Computed values

Formula; Symmetry; Case; Method; Remark; Result; lab value
NaO(010); Immm; 12.1 Å thick layer; HSE06; -; CBM depth below vacuum 1.83 eV; -
AgHgF6; P-1; neutral F self-interstitial, simulation box of 32 atoms; HISS; -; average DOS within approximately ±0.4 eV of the Fermi level 0.121 states/eV per atom; -
Fe2C; Pbcm; (010) surface, 9.7 Å film; GGA-PBEsol; -; γ_surf 3.38 J m⁻²; -
Heusler NbCo2Al; -; In-for-Nb substitution, substituted fraction x = 1/8; GGA-PBEsol; -; "average DOS within approximately ±0.4 eV of the Fermi level 0.563 states/eV per atom; spin polarisation in the vicinity of the Fermi level 12.12 %; total spin moment ms of the cell 13.77 Bohr magnetons; maximum spin magnetic moment on a single atom 0.955 Bohr magnetons"; -
ordered Mg0.75Zn0.25O; Cm; -; HSE06; -; theoretical Eg 4.32 eV; -
Hf2ZrTiTe8; C2/m; sheet, 1 layer; N12; -; average DOS within approximately ±0.2 eV of the Fermi level 0.340 states/eV per atom; -
FeBi2F8(010); C2/m; 11.0 Å thick layer; HISS; -; valence band maximum below the vacuum level 6.89 eV; -
TiRhCoSn; F-43m; (110) surface, 6.5 Å film; GGA-PBEsol; not the ground state; "average DOS within approximately ±0.2 eV of the Fermi level 0.622 states/eV per atom; spin polarisation in the vicinity of the Fermi level -2.45 %"; -
Ti4P3; I-43d; neutral Ti interstitial, 28-atom cell; HSE06; -; average DOS within approximately ±0.4 eV of the Fermi level 0.451 states/eV per atom; -
YZr2N3; P-3m1; Sn-for-Zr substitution, substituted fraction x = 1/8; HSE06; -; average DOS within approximately ±0.4 eV of the Fermi level 0.216 states/eV per atom; -
beta-TaNO; -; Cr-for-Ta substitution, substituted fraction x = 1/8; N12; doubtful: it includes the strain energy of another functional's geometry; ΔE_sub 4.63 eV; -
In2Se; C2/m; -; r²SCAN; doubtful: it includes the strain energy of another functional's geometry; E_form -0.37 eV/atom; -
Ba2HoNbO6; Fm-3m; (110) surface, 5.9 Å film; GGA-PBEsol; -; γ_surf 1.19 J m⁻²; -
KRb2TiCl6; R-3; -; HSE06; -; cell volume per atom 31.1 Å^3/atom; -
NbW4Mo; C2/m; -; r²SCAN; -; "cell length a 9.524 Å; b-axis length 4.515 Å; cell length c 5.496 Å"; -
ordered Sn0.2Ge0.8; Cm; neutral vacant Ge site (site 6 of 8), simulation box of 30 atoms; HSEsol; -; average DOS within approximately ±0.4 eV of the Fermi level 0.155 states/eV per atom; -
Ba2RuAlO6; R-3m; neutral vacant Al site (site 2 of 2), pure-element reservoirs, 40-atom supercell; r²SCAN; not the ground state; ΔEf 8.64 eV; -
SrHOBr; C2/m; F-for-O substitution, substituted fraction x = 1/8; GGA-PBEsol; -; "cell length a 11.04 Å; b-axis length 4.300 Å; cell length c 7.344 Å; average distance from the dopant atom to the nearest neighboring atom 1.026 Å; relative change in volume per atom 2.889 %"; -
Mg2Cd3Se2Te3(010); Cm; 4.5 Å thick layer; GGA-PBEsol; -; CBM depth below vacuum 3.40 eV; -
ilmenite-type MgSnO3; R-3; -; CAM-B3LYP; -; theoretical Eg 7.75 eV; MgSnO3 (phase not stated): optical gap = 3.38 eV (film, direct allowed, spray-deposited from 1:1 Mg:Sn solution, annealed at 500 C, Tauc plot)
delafossite ScCuO2; R-3m; Te-for-Sc substitution, substituted fraction x = 1/7; HSE06; -; "theoretical HOMO-LUMO energy gap ΔEHL 1.468 eV; total spin moment ms of the cell 1 Bohr magnetons; maximum spin magnetic moment on a single atom 0.233 Bohr magnetons"; -
CsKPdH4; I-4m2; -; r²SCAN+D3(BJ)-ATM; -; me* 0.95 m₀; -
HoNi4Au; F-43m; -; r²SCAN; -; "average DOS within approximately ±0.4 eV of the Fermi level 1.052 states/eV per atom; spin polarisation in the vicinity of the Fermi level -46.09 %; maximum spin magnetic moment on a single atom 3.836 Bohr magnetons"; -
K2PdZnCdCl8; Cm; -; GGA-PBEsol; doubtful; reciprocal of the direction-averaged inverse hole effective mass 3.541 m₀; -